Ca_Pb defect at a head-to-tail 90° (101) domain wall in tetragonal PbTiO3, charge 0, defect at (0, 0, 0) of the non-polar parent's cell, one defect per 89 Å² of wall by PBEsol on r2SCAN+rVV10 geometries (remark: not checked against measurements; a lower bound) → maximum cumulative energy rise as the domain wall passes the defect, easier direction 0.155 eV, overall energy barrier for the domain wall to pass the defect, harder direction 0.158 eV, energy barrier for moving the defect-free domain wall over the same wall area 0.047 eV
SiO2(101) (α-cristobalite, single SiOH: 4.9 nm⁻²), Zr atom (in C6H20HfN3O3Zr; bonded to 3 O, and to 2 O of the surface) of the adsorbed product of the step Zr-O-H* + Hf(NMe2)4 → Zr-O-Hf(NMe2)3* + HNMe2 (earlier: ZrCl4 binds at O-H and loses Cl as HCl, then H2O replaces the grafted group's Cl with OH, releasing HCl (three times)), coverage 0.61 per nm² by HSE06 ΔSCF on r2SCAN+rVV10 geometries (remark: not checked against measurements; the product may have lower forms; less sure, as electrons probably drifted into a level that the hole pulls down; less sure for a transition metal in a compound) → Zr 3d5/2 CLS relative to Zr coordinated to 4 Cl in an isolated ZrCl4 molecule -1.49 eV
third transition state for Si–N bond cleavage by aqueous H2PO4⁻ in the silicon nitride cluster model SiF3-N(SiH3)2, 3 further explicit waters, etchant at 1 mol/L, associative path; at this point: Si-O forms by ωB97M-V/SMD//B3LYP-D4 → Wiberg bond order (WBO) of the silicon–nitrogen bond to the leaving group 0.72, intrinsic atomic orbital partial charge on the central silicon atom 1.94 e, IAO partial charge of the leaving nitrogen atom -1.32 e, Wiberg index for the partially formed Si-O bond 0.07
antipolar o-Hf0.5Zr0.5O2 (Pbca) with 12.5% Sb cation substitution compensated by 3.12% vacancies on the O sublattice, stress-free, one quasi-random Hf14Zr14Sb4O62 cell by DFT-LDA (remark: not checked against measurements) → shortest edge length of the pseudo-cubic unit cell 5.020 Å, intermediate-length cell edge in the pseudocubic setting 5.069 Å, largest of the three pseudocubic cell lengths 5.203 Å
aqueous cleavage of the Si-O bond of Si(CH3)(OH)2-OSiH3 (a cluster model of a low-k organosilicate) by NH2OH (by its O), 3 further explicit waters, etchant at 1 mol/L, associative path by r2SCAN-D4/SMD//B3LYP-D4 (remark: this method missed its lab check) → ΔGRC relative to isolated reactants (T = 25 °C) 11.0 kJ/mol, activation free energy from the separated reactants to the first transition state (Si–O bond formation) at 25 °C 47.7 kJ/mol, Gibbs free energy of the intermediate (adduct) relative to the separated reactants at 25 °C 45.2 kJ/mol, ΔG_TS2 relative to the free reactants (Si-O breaking, T = 25 °C) 86.1 kJ/mol, G(product complex) − G(separated reactants) at 25 °C 32.6 kJ/mol
hydroxylated monoclinic HfO2(001), with 7.6 bridging OH per nm², surface O atom (bonded to 2 Hf, and to Hf of the adsorbate; 0.1 Å below the adsorbate-free surface's top heavy atom; O-Hf 2.14 to 2.15 Å, O-adsorbate Hf 1.98 Å) beside the adsorbed product of the step O-H* + O-Hf(NEtMe)3* → (O)2Hf(NEtMe)2* + HNEtMe (earlier: Hf(NEtMe)4 binds at O-H and loses NEtMe as HNEtMe), coverage 0.95 per nm² by r2SCAN on r2SCAN+rVV10 geometries (remark: the product may have lower forms) → O Bader charge (ground state) -1.30 e, final-state partial charge on O from Bader analysis, including the charge of the core hole -0.79 e
gas-phase reaction Sr(OH)2 → Sr(OH) + OH by a collision-limit estimate on r2SCAN-D4//PBE0-D3(BJ) (remark: not checked against measurements) → log10 of the upper-bound first-order rate constant (s⁻¹) in the high-pressure limit at 200 °C -30.0, log10 of the upper-bound first-order rate constant (s⁻¹) in the high-pressure limit at 300 °C -21.8, log10 of the upper-bound first-order rate constant (s⁻¹) in the high-pressure limit at 400 °C -16.1
hydrogenated amorphous silicon carbide (SiC:H) with 42% H (modelled as Si40C44H60), reaction Si-H + NH3 → Si-NH2 + H2 of one molecule with one Si-H bond, at one 1.48 Å bond picked as typical, with the attacked Si bonded to 1 H, 1 C and 2 Si, and the leaving H to 1 Si by PBE0-D3(BJ) on r2SCAN+rVV10 geometries (remark: the same calculation in r2SCAN+rVV10 missed its lab check on reaction energies; the glass is a bond-switching model) → reaction energy (relative to the gas-phase molecule and pristine glass, by-product in the gas phase, negative if exothermic) 0.33 eV
scandium-doped wurtzite GaN (33.3% of cation sites), stress-free, one quasi-random Ga32Sc16N48 cell by r2SCAN+rVV10 → average Z*_Born(Ga) for directions perpendicular to c 2.71 e, mean transverse (Born) effective charge Z*T of Ga for displacement and polarization along c 2.81 e, average Z*_Born(Sc) for directions perpendicular to c 3.03 e, mean transverse (Born) effective charge Z*T of Sc for displacement and polarization along c 3.29 e, average Z*_Born(N) for directions perpendicular to c -2.82 e, mean transverse (Born) effective charge Z*T of N for displacement and polarization along c -2.97 e
low-density a-InGaZnO4 (ρ = 5.53 g/cm³), O atom (bonded to 2 In and 1 Ga at 1.88 to 2.09 Å), defect-free, quenched sample 6 by r²SCAN (remark: such values missed their lab check; a learned potential made the glass) → C_Q (e²qQ/h) of ¹⁷O 5.11 MHz, quadrupolar asymmetry parameter ηQ 0.52
single hydrogen atom at an oxygen vacancy site in amorphous In-Ga-Zn oxide, cation ratio In:Ga:Zn = 2:1:3, charge 0, with H bonded to Ga at 1.55 Å, Zn at 1.98 Å, and 2.41 Å from the nearest O by r²SCAN (remark: a learned potential made the glass) → QB(H) -0.41 e
4H-SiC [P63mc], Be on C's site, on the quasi-cubic site of C, net spin 1 μB at charge +3 and 0 μB at charge +2 by r2SCAN + one-dimensional multiphonon theory with HSE06 coupling (remark: it has rearranged away from the named sites; a lower electronic state was found; the repulsion is overstated; such values missed their lab check badly, and real capture can be far faster) → σp(T = 300 K) for direct multiphonon capture of a hole at a defect of charge +2 1.6e-19 cm²
amorphous Al2O3 with 7.2 OH per 100 Å² of surface, bis(ethylbenzene)molybdenum adsorbed on a full inhibitor layer of ethanol (bound by EtOH + OH* → C2H5O* + H2O; 5.4 per nm²), less one molecule per cell,, 1.11 nm² cell, gas at 10 Pa by transition-state theory on optB88-vdW//r2SCAN+rVV10 (remark: not checked against measurements; crowded by its periodic images; one patch of a glass that a learned potential made; the slab has a lower form; with estimated vibrations) → log10(θ) at adsorption-desorption equilibrium for the intact molecule, 250 °C, reactions ignored -3.0
Mo(110) slab with a p(2×1) array of O adatoms in threefold-coordinated hollows (½ monolayer), surface Mo atom (bonded to 2 O and 10 Mo, and to C of the adsorbate; 1.1 Å below the adsorbate-free surface's top heavy atom) beside reacted AlMe3 (split into C2H6Al (on O) and CH3 (on Mo)), coverage 0.89 per nm² by r2SCAN ΔSCF on r2SCAN+rVV10 geometries (remark: its lab check passed, but had no case like this; other products may be lower) → Mo 3d5/2 BE (vs. EF, one-point calibration to experiment) 228.37 eV, Mo 3d5/2 binding energy shift relative to the substrate peak 0.47 eV, initial-state contribution to the Mo 3d5/2 core-level shift relative to the substrate peak 0.59 eV, final-state contribution to the Mo 3d5/2 core-level shift relative to the substrate peak -0.12 eV
Si0.5Ge0.5(100)-2×1 with one H saturating the dangling bond of each dimer atom, etch step F2(g) → F (on a further Si) + F (on the site's own Si), with the surface's Ge-Si (the named bond) parted (the first reaction of F2 near the Si-Ge back bond of (*Ge)2(*GeH)SiH), at a site with one Ge that starts bonded to Si at 2.39, Si at 2.40, Si at 2.44 and Ge at 2.45 Å, 1.22 nm² cell by r2SCAN+rVV10 (remark: this method missed its lab check on barriers; another bond may react more easily; no saddle was found; one random arrangement of the alloy) → energy barrier measured from the path's initial state 0.00 eV
an isolated pair of neutral H and Ar atoms, lowest electronic state found, relative to the separate atoms by scalar-relativistic MP2 (remark: not checked against measurements) → interaction energy at a separation of 0.25 Å 313.5 eV, interaction energy at a separation of 0.3 Å 224.4 eV, interaction energy at a separation of 0.35 Å 165.1 eV, interaction energy at a separation of 0.4 Å 122.9 eV, interaction energy at a separation of 0.45 Å 92.10 eV, interaction energy at a separation of 0.5 Å 69.34 eV